Computed values

Compound, System, Functional, Remark, Mean F-H ICOHP for added fluorine bonded to 1 H [eV], "avg. F-H bond order from ICOBI, added F on 1 H"
fluorine-terminated rutile GeO2(110) slab (5.6 on-top and 5.6 bridge-site F per nm²) that has adsorbed 0.9 HF per nm², 1.07 nm^2 surface supercell, r2SCAN+rVV10, from a provisional projection; sensitive to the slab's thickness, -9.38, 0.69